Computed values

Q: What does scalar-relativistic r2SCAN give for an isolated pair of neutral P and Ti atoms (lowest electronic state found, spin-unrestricted)?
A: The spin-squared expectation value ⟨S²⟩ at 1 Å is 3.76, the spin-squared expectation value ⟨S²⟩ at 1.1 Å is 3.76, the spin-squared expectation value ⟨S²⟩ at 1.2 Å is 1.32, the spin-squared expectation value ⟨S²⟩ at 1.3 Å is 3.76, the spin-squared expectation value ⟨S²⟩ at 1.4 Å is 3.76 and the spin-squared expectation value ⟨S²⟩ at 1.5 Å is 3.77.

Q: What does r2SCAN on HSE06 geometries give for a complex of the H interstitial and the H interstitial in hexagonal boron nitride (at the measured lattice, charge +1, spin 1/2, about Cs symmetry, nucleus: B with 3 N at 1.43 to 1.46 Å, 2.95 Å from the atom with the most spin, mean of 2 alike) (remark: this charge is never the stable one)?
A: The e²qQ/h for ¹¹B is 3.71 MHz and the local spin population from Voronoi analysis is 0.008 electrons.

Q: What does rev-vdW-DF2 give for the elementary step SiCl3I* + * → SiCl2I* + Cl* on tetragonal WSi2(112) with Si termination (remark: this method missed its lab check)?
A: The intrinsic activation energy of the surface step, from the adsorbed reactant is 0.51 eV and the E_TS relative to the gas-phase reactant is -0.01 eV.

Task: estimate the PBEsol + transition-state theory with r2SCAN vibrations result for the Lu adatom on Lu/Si-terminated CrB-type LuSi(001) (ideal cut) (remark: the same calculation in r2SCAN missed its lab check on pure metals' adatoms; this ideal face wouldn't be stable in equilibrium).
Answer: lg D_defect (D in cm²/s, 300 °C, ⊥ [100]) -15.9, log10 of the surface mass-transport diffusivity δD (cm³/s) at 100 °C across [100], stoichiometric crystal -51.9, log10 of the surface mass-transport diffusivity δD (cm³/s) at 300 °C across [100], stoichiometric crystal -36.9 and log10 of the surface mass-transport diffusivity δD (cm³/s) at 400 °C across [100], stoichiometric crystal -32.8

Q: What does DD-RSH-CAM give for the B interstitial in ordered Sc0.125Al0.875N (Cm) (an ordered alloy) (remark: a lower state may be missing; this method missed its lab check on levels)?
A: The emission FWHM at 300 K for hole capture in charge state +2 is 0.81 eV.

Task: estimate the r2SCAN-D4//ωB97X-D3(BJ) result for the vapor-phase elimination of atomic F from RhF(OH) to give Rh(OH) (remark: not checked against measurements).
Answer: 0 K bond dissociation energy 4.55 eV

Q: What does r²SCAN give for an O atom (neighbours Ga at 1.83 Å (which has 4 O), Zn at 2.00 Å (3 O), In at 2.09 Å (4 O); 2.55 Å from the defect) at interstitial H (charge 0; as H on metal; nearest metals In at 1.8 Å, Ga at 3.0 Å, Ga at 3.6 Å, Zn at 3.6 Å and Zn at 4.3 Å) in amorphous InGaZnO4 of low density (4.75 g/cm³) (remark: a learned potential made the glass; the structure isn't a minimum in HSE06; this form is never the stable one in HSE06)?
A: The s-channel spin population in the atom's projector augmented-wave sphere is 0.004 electrons and the p spin population ρ_p inside the atom's PAW sphere is 0.179 electrons.

Task: estimate the LDA result for perovskite SrTiO3 with 1 Ti replaced by Hf in a supercell of 4 formula units ((001) film clamped to the lattice of SrRuO3, space group P1, pseudocubic axes a ≤ b) (remark: not checked against measurements; functionals give different space groups; for one orientation of the dopants; omits the quantum motion that keeps real SrTiO3 non-polar; includes local shifts around the defects).
Answer: average a-axis polar displacement of titanium atoms 0.001 Å, average b-axis polar displacement of titanium atoms 0.001 Å and c component of the average Ti polar displacement 0.074 Å